Relaxed structures from a DFT study of interstitial Be at the B core of the 30° Shockley partial in BAs (F-43m)

They can include metastable forms and reference structures, such as a clean host or a free molecule. Learned potentials proposed many of the starting structures, and made any amorphous part.

The defect in the perfect supercell (As288B288Be, charge +2), relaxed in r2SCAN:
577
Lattice="17.5808 -16.5754 0 17.5808 16.5754 0 0 0 13.5337" pbc="T T T"
As 17.584 -14.501 0
B 19.538 -13.812 0
As 13.674 -11.74 0
As 19.535 -11.74 0
B 15.629 -11.051 0
B 21.49 -11.052 0
As 9.767 -8.978 0
As 15.627 -8.979 0
As 21.484 -8.979 0
B 11.721 -8.288 0
B 17.581 -8.288 0
B 23.445 -8.294 0
As 11.72 -6.216 0
As 17.578 -6.217 0
As 23.424 -6.221 -0.001
B 7.815 -5.526 0
B 13.674 -5.526 0
B 19.533 -5.524 0
B 25.389 -5.526 0
As 7.815 -3.454 0
As 13.673 -3.455 0
As 19.529 -3.452 0
As 25.336 -3.411 0
As 31.275 -3.446 0
B 3.911 -2.763 0
B 9.768 -2.765 0
B 15.626 -2.763 0
B 21.482 -2.757 0
B 27.347 -2.758 0
As 3.909 -0.691 0
As 9.768 -0.694 0
As 15.626 -0.692 0
As 21.481 -0.686 0
As 27.347 -0.672 -0.001
As 33.216 -0.685 0
B 0.007 0.003 0
B 5.862 -0.003 0
B 11.721 -0.004 0
B 17.579 0 0
B 23.434 0.004 0
B 29.308 -0.001 0
As 5.86 2.068 0
As 11.721 2.066 0
As 17.58 2.072 0
As 23.438 2.077 0
As 29.301 2.076 0
B 7.814 2.755 0
B 13.674 2.757 0
B 19.532 2.763 0
B 25.392 2.764 0
B 31.257 2.762 0
As 7.812 4.825 0
As 13.677 4.828 0
As 19.534 4.835 0
As 25.394 4.837 0
B 9.767 5.507 0
B 15.629 5.522 0
B 21.487 5.526 0
B 27.348 5.525 0
As 9.768 7.576 0
As 15.633 7.593 0
As 21.489 7.598 0
B 11.719 8.251 0
B 17.584 8.287 0
B 23.442 8.288 0
As 11.778 10.319 0
As 17.587 10.358 0
As 23.442 10.36 0
B 13.709 11.064 0
B 19.539 11.051 0
As 19.539 13.123 0
B 15.645 13.819 0
B 16.608 -13.811 1.692
As 16.605 -11.74 1.692
As 22.462 -11.745 1.692
B 12.698 -11.05 1.692
B 18.559 -11.05 1.692
As 12.697 -8.978 1.692
As 18.556 -8.979 1.692
As 24.409 -8.99 1.695
B 8.791 -8.288 1.692
B 14.651 -8.288 1.692
B 20.511 -8.288 1.692
As 26.342 -6.257 1.74
As 8.791 -6.216 1.692
As 14.65 -6.217 1.691
As 20.507 -6.217 1.69
B 10.744 -5.526 1.692
B 16.603 -5.525 1.692
B 22.464 -5.52 1.697
B 28.325 -5.525 1.695
As 4.886 -3.454 1.692
As 10.744 -3.455 1.692
As 16.602 -3.454 1.692
As 22.45 -3.45 1.695
As 28.354 -3.411 1.74
B 6.839 -2.764 1.692
B 12.697 -2.765 1.692
B 18.554 -2.761 1.692
B 24.399 -2.749 1.721
B 30.314 -2.749 1.691
As 0.981 -0.689 1.692
As 6.838 -0.693 1.692
As 12.697 -0.694 1.692
As 18.554 -0.69 1.692
As 24.41 -0.677 1.695
As 30.286 -0.677 1.695
B 2.934 0 1.692
B 8.791 -0.004 1.692
B 14.65 -0.002 1.692
B 20.507 0.003 1.692
B 26.367 0 1.697
B 32.242 0.005 1.692
As 2.931 2.071 1.692
As 8.791 2.067 1.692
As 14.651 2.069 1.692
As 20.509 2.074 1.692
As 26.371 2.077 1.69
As 32.235 2.076 1.692
B 4.885 2.759 1.692
B 10.744 2.755 1.692
B 16.603 2.761 1.692
B 22.461 2.765 1.692
B 28.325 2.764 1.692
As 10.746 4.825 1.693
As 16.606 4.832 1.692
As 22.464 4.837 1.692
As 28.325 4.837 1.692
B 6.837 5.515 1.692
B 12.698 5.515 1.691
B 18.558 5.525 1.692
B 24.417 5.526 1.692
As 12.705 7.586 1.696
As 18.56 7.596 1.692
As 24.418 7.598 1.692
B 8.791 8.251 1.69
B 14.655 8.284 1.69
B 20.512 8.288 1.692
As 14.664 10.356 1.697
As 20.514 10.36 1.692
B 16.614 11.053 1.692
B 22.466 11.05 1.692
As 16.613 13.124 1.693
B 18.565 13.815 1.692
As 17.583 -14.502 3.384
B 19.537 -13.813 3.383
As 13.675 -11.739 3.383
As 19.534 -11.742 3.383
B 15.629 -11.05 3.383
B 21.488 -11.052 3.384
As 9.767 -8.978 3.383
As 15.627 -8.978 3.383
As 21.484 -8.981 3.384
B 11.721 -8.288 3.383
B 17.581 -8.288 3.383
B 23.439 -8.291 3.387
As 11.721 -6.217 3.383
As 17.579 -6.217 3.383
As 23.429 -6.22 3.389
B 7.815 -5.526 3.384
B 13.674 -5.526 3.383
B 19.533 -5.524 3.384
B 25.376 -5.511 3.411
As 7.815 -3.454 3.383
As 13.673 -3.455 3.383
As 19.528 -3.453 3.384
As 31.267 -3.45 3.391
As 25.385 -3.446 3.397
B 3.91 -2.763 3.384
B 9.768 -2.765 3.383
B 15.626 -2.763 3.383
B 21.48 -2.758 3.388
B 27.329 -2.749 3.411
As 3.909 -0.691 3.384
As 9.768 -0.694 3.384
As 15.626 -0.692 3.384
As 21.482 -0.686 3.384
As 27.348 -0.677 3.39
As 33.214 -0.687 3.385
B 0.005 0.002 3.384
B 5.862 -0.002 3.384
B 11.721 -0.004 3.384
B 17.578 0 3.384
B 23.434 0.006 3.388
B 29.304 0.004 3.387
As 5.861 2.069 3.384
As 11.721 2.067 3.384
As 17.58 2.072 3.384
As 23.438 2.077 3.384
As 29.303 2.077 3.384
B 7.814 2.757 3.384
B 13.674 2.759 3.383
B 19.532 2.764 3.384
B 25.393 2.763 3.384
B 31.257 2.764 3.384
As 7.812 4.828 3.385
As 13.676 4.83 3.384
As 19.534 4.835 3.383
As 25.395 4.837 3.383
B 9.766 5.514 3.384
B 15.628 5.523 3.383
B 21.487 5.526 3.383
B 27.348 5.525 3.383
As 9.768 7.585 3.391
As 15.631 7.594 3.384
As 21.488 7.598 3.384
B 11.718 8.281 3.379
B 17.583 8.287 3.383
B 23.442 8.288 3.383
As 11.729 10.353 3.396
As 17.586 10.359 3.385
As 23.442 10.36 3.384
B 13.679 11.055 3.379
B 19.538 11.051 3.384
As 19.538 13.123 3.384
B 15.638 13.817 3.384
B 16.607 -13.812 5.075
As 16.604 -11.74 5.075
As 22.463 -11.744 5.075
B 18.558 -11.051 5.075
B 12.698 -11.05 5.075
As 12.698 -8.978 5.075
As 18.556 -8.979 5.075
As 24.415 -8.983 5.077
B 8.791 -8.288 5.075
B 14.651 -8.288 5.075
B 20.509 -8.288 5.076
As 8.791 -6.216 5.075
As 14.65 -6.217 5.075
As 20.505 -6.217 5.076
As 26.369 -6.22 5.084
B 10.745 -5.526 5.075
B 16.604 -5.525 5.075
B 22.457 -5.522 5.08
B 28.317 -5.519 5.077
As 4.886 -3.454 5.075
As 10.744 -3.455 5.075
As 16.602 -3.454 5.075
As 22.456 -3.451 5.077
As 28.328 -3.449 5.084
B 6.839 -2.764 5.075
B 12.697 -2.764 5.075
B 18.554 -2.761 5.076
B 24.407 -2.754 5.083
B 30.281 -2.756 5.077
As 0.98 -0.69 5.076
As 6.838 -0.693 5.075
As 12.697 -0.693 5.075
As 18.554 -0.69 5.075
As 24.413 -0.683 5.077
As 30.282 -0.685 5.077
B 2.933 0 5.075
B 8.791 -0.003 5.075
B 14.649 -0.001 5.075
B 20.506 0.003 5.076
B 26.366 0.007 5.08
B 32.235 0.003 5.076
As 2.931 2.071 5.075
As 8.791 2.068 5.075
As 14.65 2.07 5.075
As 20.509 2.075 5.075
As 26.371 2.078 5.076
As 32.234 2.075 5.075
B 4.885 2.76 5.075
B 10.744 2.758 5.075
B 16.603 2.762 5.075
B 22.461 2.766 5.076
B 28.325 2.765 5.076
As 10.745 4.829 5.076
As 16.605 4.833 5.075
As 22.464 4.837 5.075
As 28.325 4.837 5.075
B 6.836 5.521 5.076
B 12.696 5.522 5.074
B 18.557 5.525 5.075
B 24.417 5.526 5.075
As 12.7 7.595 5.077
As 18.559 7.597 5.075
As 24.419 7.598 5.075
B 8.786 8.284 5.077
B 14.652 8.287 5.074
B 20.512 8.288 5.075
As 14.652 10.358 5.077
As 20.512 10.36 5.076
B 16.606 11.052 5.074
B 22.466 11.05 5.075
As 16.609 13.123 5.077
B 18.562 13.814 5.075
As 17.583 -14.503 6.767
B 19.536 -13.813 6.767
As 13.675 -11.739 6.767
As 19.534 -11.742 6.767
B 21.487 -11.052 6.767
B 15.628 -11.05 6.767
As 9.768 -8.977 6.767
As 15.627 -8.979 6.767
As 21.485 -8.981 6.767
B 11.721 -8.288 6.767
B 17.581 -8.288 6.767
B 23.438 -8.289 6.767
As 11.721 -6.216 6.767
As 17.578 -6.216 6.767
As 23.435 -6.218 6.767
B 7.815 -5.526 6.767
B 13.675 -5.526 6.767
B 19.531 -5.524 6.767
B 25.385 -5.521 6.767
As 7.815 -3.454 6.767
As 13.673 -3.455 6.767
As 19.529 -3.452 6.767
As 31.259 -3.451 6.767
As 25.39 -3.45 6.767
B 3.91 -2.763 6.767
B 9.768 -2.765 6.767
B 15.626 -2.763 6.767
B 21.481 -2.758 6.767
B 27.341 -2.754 6.767
As 3.909 -0.691 6.767
As 9.768 -0.693 6.767
As 15.626 -0.692 6.767
As 21.483 -0.687 6.767
As 27.348 -0.683 6.767
As 33.212 -0.688 6.767
B 0.004 0.001 6.767
B 5.862 -0.002 6.767
B 11.721 -0.003 6.767
B 17.578 0 6.767
B 23.435 0.006 6.767
B 29.302 0.005 6.767
As 5.861 2.069 6.767
As 11.721 2.069 6.767
As 17.58 2.072 6.767
As 23.439 2.077 6.767
As 29.303 2.076 6.767
B 7.814 2.759 6.767
B 13.673 2.761 6.767
B 19.532 2.764 6.767
B 25.392 2.766 6.767
B 31.257 2.765 6.767
As 7.813 4.83 6.767
As 13.675 4.834 6.767
As 19.534 4.835 6.767
As 25.394 4.838 6.767
B 9.766 5.52 6.767
B 15.627 5.524 6.767
B 21.487 5.526 6.767
B 27.348 5.526 6.767
As 9.767 7.592 6.767
As 15.629 7.596 6.767
As 21.488 7.598 6.767
B 11.719 8.286 6.767
B 17.581 8.288 6.767
B 23.442 8.287 6.767
As 11.725 10.357 6.767
As 17.581 10.359 6.767
As 23.442 10.359 6.767
B 13.675 11.053 6.767
B 19.535 11.051 6.767
As 19.537 13.123 6.767
B 15.631 13.816 6.767
As 26.369 -6.22 8.449
As 28.328 -3.449 8.45
B 24.407 -2.754 8.45
B 16.607 -13.812 8.458
As 16.604 -11.74 8.458
As 22.463 -11.744 8.458
B 18.558 -11.051 8.458
B 12.698 -11.05 8.459
As 12.698 -8.978 8.459
As 18.556 -8.979 8.458
As 24.415 -8.983 8.456
B 8.791 -8.288 8.459
B 14.651 -8.288 8.459
B 20.509 -8.288 8.458
As 8.791 -6.216 8.459
As 14.65 -6.217 8.459
As 20.505 -6.217 8.458
B 10.745 -5.526 8.459
B 16.604 -5.525 8.459
B 22.457 -5.522 8.454
B 28.317 -5.52 8.456
As 4.886 -3.454 8.458
As 10.744 -3.455 8.459
As 16.601 -3.454 8.458
As 22.456 -3.451 8.456
B 6.839 -2.764 8.458
B 12.697 -2.764 8.458
B 18.554 -2.761 8.458
B 30.281 -2.756 8.457
As 0.98 -0.69 8.458
As 6.838 -0.693 8.458
As 12.697 -0.693 8.458
As 18.554 -0.69 8.458
As 24.413 -0.683 8.456
As 30.282 -0.685 8.457
B 2.933 0 8.458
B 8.791 -0.003 8.458
B 14.649 -0.001 8.458
B 20.506 0.003 8.457
B 26.366 0.007 8.454
B 32.235 0.003 8.458
As 2.931 2.071 8.458
As 8.791 2.068 8.458
As 14.65 2.07 8.458
As 20.509 2.075 8.458
As 26.371 2.078 8.458
As 32.234 2.075 8.458
B 4.885 2.76 8.458
B 10.744 2.758 8.459
B 16.603 2.762 8.458
B 22.461 2.766 8.458
B 28.325 2.765 8.458
As 10.745 4.829 8.457
As 16.605 4.833 8.458
As 22.464 4.837 8.458
As 28.325 4.837 8.459
B 6.836 5.521 8.458
B 12.696 5.523 8.46
B 18.557 5.525 8.458
B 24.417 5.526 8.459
As 12.7 7.595 8.457
As 18.559 7.597 8.458
As 24.419 7.598 8.459
B 8.786 8.284 8.457
B 14.652 8.287 8.459
B 20.512 8.288 8.459
As 14.652 10.358 8.457
As 20.512 10.36 8.458
B 16.606 11.052 8.46
B 22.466 11.05 8.458
As 16.609 13.123 8.457
B 18.562 13.814 8.458
As 17.583 -14.502 10.15
As 19.534 -11.742 10.15
B 21.488 -11.053 10.149
As 21.484 -8.981 10.149
B 23.439 -8.291 10.147
As 23.429 -6.22 10.144
B 19.533 -5.524 10.149
B 25.376 -5.511 10.123
As 19.528 -3.452 10.149
As 31.267 -3.45 10.142
As 25.385 -3.446 10.137
B 3.91 -2.763 10.15
B 15.626 -2.763 10.15
B 21.48 -2.757 10.145
B 27.329 -2.749 10.124
As 3.909 -0.691 10.15
As 9.768 -0.694 10.15
As 15.626 -0.692 10.15
As 21.482 -0.686 10.149
As 27.348 -0.677 10.144
As 33.214 -0.687 10.149
B 17.578 0 10.15
B 23.434 0.006 10.145
B 29.304 0.004 10.147
As 5.861 2.069 10.15
As 11.721 2.067 10.149
As 17.58 2.072 10.15
As 23.438 2.078 10.149
As 29.303 2.077 10.149
B 19.532 2.764 10.15
B 25.393 2.764 10.15
B 31.257 2.764 10.15
As 7.813 4.828 10.148
As 13.676 4.83 10.149
As 19.534 4.835 10.15
B 9.767 5.514 10.15
As 9.769 7.585 10.142
As 15.631 7.594 10.149
As 11.729 10.353 10.137
As 17.585 10.359 10.149
As 19.538 13.123 10.149
B 15.637 13.817 10.15
B 19.537 -13.813 10.15
As 13.675 -11.739 10.15
B 15.629 -11.05 10.15
As 9.767 -8.978 10.15
As 15.627 -8.979 10.15
B 11.721 -8.288 10.15
B 17.581 -8.288 10.15
As 11.721 -6.216 10.15
As 17.579 -6.216 10.151
B 7.815 -5.526 10.15
B 13.674 -5.526 10.15
As 7.815 -3.454 10.15
As 13.673 -3.455 10.15
B 9.768 -2.765 10.15
B 0.005 0.002 10.15
B 5.862 -0.002 10.15
B 11.721 -0.004 10.15
B 7.814 2.757 10.15
B 13.674 2.759 10.15
As 25.395 4.837 10.151
B 15.628 5.523 10.15
B 21.487 5.526 10.15
B 27.348 5.526 10.15
As 21.488 7.598 10.15
B 11.718 8.281 10.154
B 17.583 8.287 10.15
B 23.442 8.288 10.15
As 23.442 10.36 10.15
B 13.679 11.055 10.154
B 19.538 11.051 10.15
B 16.608 -13.811 11.842
As 16.605 -11.74 11.842
As 22.463 -11.745 11.841
B 12.698 -11.05 11.842
B 18.559 -11.05 11.842
As 12.697 -8.978 11.842
As 18.556 -8.979 11.842
As 24.409 -8.99 11.839
B 8.791 -8.288 11.842
B 14.651 -8.288 11.842
B 20.511 -8.288 11.841
As 26.342 -6.257 11.793
As 8.791 -6.216 11.842
As 14.65 -6.217 11.842
As 20.507 -6.217 11.843
B 10.744 -5.526 11.842
B 16.603 -5.525 11.842
B 22.463 -5.52 11.836
B 28.326 -5.526 11.838
As 4.886 -3.454 11.842
As 10.744 -3.455 11.842
As 16.602 -3.454 11.842
As 22.449 -3.45 11.838
As 28.354 -3.412 11.793
B 6.839 -2.764 11.842
B 12.697 -2.765 11.842
B 18.554 -2.761 11.841
B 24.399 -2.748 11.812
B 30.314 -2.749 11.843
As 0.981 -0.689 11.841
As 6.838 -0.693 11.842
As 12.697 -0.694 11.842
As 18.554 -0.69 11.842
As 24.41 -0.677 11.838
As 30.286 -0.678 11.839
B 2.934 0 11.842
B 8.791 -0.004 11.842
B 14.65 -0.002 11.842
B 20.507 0.003 11.841
B 26.366 0 11.836
B 32.241 0.005 11.841
As 2.931 2.071 11.842
As 8.791 2.067 11.841
As 14.651 2.069 11.842
As 20.509 2.074 11.842
As 26.371 2.077 11.843
As 32.235 2.076 11.841
B 4.885 2.759 11.842
B 10.744 2.755 11.842
B 16.603 2.761 11.842
B 22.461 2.765 11.841
B 28.325 2.764 11.841
As 10.746 4.825 11.84
As 16.606 4.833 11.841
As 22.464 4.837 11.842
As 28.325 4.837 11.842
B 6.837 5.515 11.841
B 12.698 5.515 11.842
B 18.558 5.525 11.842
B 24.417 5.526 11.842
As 12.705 7.586 11.837
As 18.56 7.596 11.842
As 24.418 7.598 11.842
B 8.791 8.251 11.843
B 14.655 8.284 11.843
B 20.512 8.288 11.842
As 14.664 10.356 11.837
As 20.514 10.36 11.842
B 16.614 11.053 11.842
B 22.466 11.05 11.842
As 16.613 13.124 11.84
B 18.565 13.815 11.842
Be 27.343 -4.834 13.532
